The point defect Cu_Pd[0] in palladium copper gallium oxide PdCuGaO4 (space group #74) (supercell size: 28 atoms) was studied in r²SCAN, where its mean outward shift of the defect site's first shell of neighbours equals 0.004 Å and its largest shift of a host atom equals 0.059 Å. Within r²SCAN, a neutral Rh vacancy in CaRhGe2 (space group C2/m) (32-atom cell) is found to have a mean outward shift of the defect site's first shell of neighbours of 0.096 Å and a largest shift of a host atom of 0.361 Å. The point defect V_Si[0] (3-fold site) in Ge2Si3C3 (space group #38) (supercell size: 32 atoms) was studied in PBEsol, where its mean outward shift of the defect site's first shell of neighbours equals -0.033 Å and its largest shift of a host atom equals 2.038 Å. Within PBEsol, the point defect V_O[0] (site 1 of 2) in barium calcium ruthenium oxide Ba2CaRuO6 (space group #87) (supercell size: 30 atoms) (remark: not the ground state) is found to have a mean outward shift of the defect site's first shell of neighbours of 0.139 Å and a largest shift of a host atom of 0.285 Å. Within r²SCAN, a neutral Se vacancy (4-fold site) in GeSe (space group Cm) (30-atom cell) is found to have a mean outward shift of the defect site's first shell of neighbours of -0.459 Å and a largest shift of a host atom of 1.379 Å. The point defect Ni_Pt[0] in intermetallic Ca3Pt2Ni7 (space group #166) (supercell size: 36 atoms) was studied in PBEsol, where its mean outward shift of the defect site's first shell of neighbours equals -0.048 Å and its largest shift of a host atom equals 0.059 Å. A neutral As vacancy (site 1 of 3) in In4NAs3 (space group P21) (32-atom cell) was studied in PBEsol, where its mean outward shift of the defect site's first shell of neighbours equals -0.417 Å and its largest shift of a host atom equals 0.873 Å. Within r²SCAN, a neutral Si vacancy (8-fold site) in Co3Si2 (space group P-6m2) (30-atom cell) is found to have a mean outward shift of the defect site's first shell of neighbours of 0.026 Å and a largest shift of a host atom of 0.323 Å. Within r²SCAN, the point defect V_Rh[0] in intermetallic BaRhPtIn2 (space group #129) (supercell size: 30 atoms) is found to have a mean outward shift of the defect site's first shell of neighbours of -0.075 Å and a largest shift of a host atom of 0.113 Å. Within r²SCAN, the point defect V_Zr[0] (15-fold site) in zirconium titanium platinum silicide Zr2TiPtSi4 (space group #6) (supercell size: 32 atoms) is found to have a mean outward shift of the defect site's first shell of neighbours of -0.037 Å and a largest shift of a host atom of 0.308 Å. The point defect V_S[0] (site 3 of 3) in Zn5Hg3S3Se5 (space group #156) (supercell size: 48 atoms) was studied in HSE06, where its mean outward shift of the defect site's first shell of neighbours equals -0.357 Å and its largest shift of a host atom equals 0.583 Å. A neutral In vacancy (site 1 of 3) in KIn5S8 (space group C2/m) (28-atom cell) was studied in PBEsol, where its mean outward shift of the defect site's first shell of neighbours equals 0.243 Å and its largest shift of a host atom equals 1.008 Å. Within r²SCAN, the point defect Ge_Zn[0] (4-fold site) in Zn2GeSiN4 (space group #6) (supercell size: 32 atoms) is found to have a mean outward shift of the defect site's first shell of neighbours of 0.103 Å and a largest shift of a host atom of 0.446 Å. Within r²SCAN, the point defect V_Pd[0] (11-fold site) in palladium aluminum germanide Pd7AlGe2 (space group #139) (supercell size: 30 atoms) is found to have a mean outward shift of the defect site's first shell of neighbours of -0.064 Å and a largest shift of a host atom of 0.297 Å. A neutral Zn vacancy (site 2 of 6) in Zn6S4SeTe (space group Cm) (36-atom cell) was studied in HSE06, where its mean outward shift of the defect site's first shell of neighbours equals -0.283 Å and its largest shift of a host atom equals 0.567 Å. The point defect V_Nb[0] in niobium copper carbide Nb2CuC (space group #194) (supercell size: 32 atoms) was studied in r²SCAN, where its mean outward shift of the defect site's first shell of neighbours equals 0.073 Å and its largest shift of a host atom equals 0.253 Å. The point defect V_Al[0] (next to 2 As and 2 P) in Al4PAs2Sb (space group #38) (supercell size: 32 atoms) was studied in r²SCAN, where its mean outward shift of the defect site's first shell of neighbours equals 0.009 Å and its largest shift of a host atom equals 0.119 Å. Within r²SCAN, a neutral Bi vacancy in Ba5Bi2P (space group P-1) (32-atom cell) is found to have a mean outward shift of the defect site's first shell of neighbours of 0.041 Å and a largest shift of a host atom of 0.379 Å. Within r²SCAN, a neutral Sb vacancy (site 5 of 8) in Ga7AlSb8 (space group R3m) (48-atom cell) is found to have a mean outward shift of the defect site's first shell of neighbours of -0.450 Å and a largest shift of a host atom of 0.803 Å. A neutral Zn vacancy in Zr2MnZn (space group P4/mmm) (32-atom cell) was studied in r²SCAN, where its mean outward shift of the defect site's first shell of neighbours equals -0.089 Å and its largest shift of a host atom equals 0.090 Å. The point defect V_Ca[0] in intermetallic Sr3CaZn2 (space group #123) (supercell size: 24 atoms) was studied in r²SCAN, where its mean outward shift of the defect site's first shell of neighbours equals -0.002 Å and its largest shift of a host atom equals 0.027 Å. Within r²SCAN, the point defect V_Cu[0] in intermetallic LaNi4Cu (space group #187) (supercell size: 36 atoms) is found to have a mean outward shift of the defect site's first shell of neighbours of 0.004 Å and a largest shift of a host atom of 0.252 Å. The point defect V_Fe[0] (site 3 of 3) in intermetallic HfTaFe4 (space group #164) (supercell size: 36 atoms) was studied in r²SCAN, where its mean outward shift of the defect site's first shell of neighbours equals -0.013 Å and its largest shift of a host atom equals 0.174 Å. The point defect Al_Ag[0] in intermetallic NiAgCu4Al2 (space group #160) (supercell size: 32 atoms) was studied in r²SCAN, where its mean outward shift of the defect site's first shell of neighbours equals -0.029 Å and its largest shift of a host atom equals 0.266 Å. The point defect Pd_Mg[0] in intermetallic MgTi2Pd9 (space group #123) (supercell size: 48 atoms) was studied in r²SCAN, where its mean outward shift of the defect site's first shell of neighbours equals -0.004 Å and its largest shift of a host atom equals 0.023 Å. Within PBEsol, the point defect Al_Nb[0] in L21 AlCo2Nb (supercell size: 32 atoms) is found to have a mean outward shift of the defect site's first shell of neighbours of -0.007 Å and a largest shift of a host atom of 0.018 Å. Within r²SCAN, the point defect V_Ba[0] (14-fold site) in intermetallic Ba3In3Ga2 (space group #194) (supercell size: 32 atoms) is found to have a mean outward shift of the defect site's first shell of neighbours of -0.064 Å and a largest shift of a host atom of 0.451 Å. Within PBEsol, the point defect V_N[0] (next to 3 Ga and 1 In) in indium gallium aluminum nitride InGa6AlN8 (space group #216) (supercell size: 32 atoms) is found to have a mean outward shift of the defect site's first shell of neighbours of -0.061 Å and a largest shift of a host atom of 0.417 Å. A neutral Cu-on-Ga antisite in Ca3Cu7Ga2 (space group C2/m) (36-atom cell) was studied in r²SCAN, where its mean outward shift of the defect site's first shell of neighbours equals -0.015 Å and its largest shift of a host atom equals 0.080 Å. The point defect Pd_Fe[0] in intermetallic Fe2RhPd (space group #123) (supercell size: 32 atoms) was studied in r²SCAN, where its mean outward shift of the defect site's first shell of neighbours equals 0.019 Å and its largest shift of a host atom equals 0.070 Å. The point defect V_O[0] (site 1 of 2) in H3CuZnO3Cl (space group #11) (supercell size: 36 atoms) was studied in r²SCAN, where its mean outward shift of the defect site's first shell of neighbours equals -1.165 Å and its largest shift of a host atom equals 1.316 Å. Within r²SCAN, the point defect La_Ru[0] in lanthanum ruthenium rhodium arsenide LaRuRhAs2 (space group #119) (supercell size: 25 atoms) is found to have a mean outward shift of the defect site's first shell of neighbours of 0.387 Å and a largest shift of a host atom of 0.399 Å.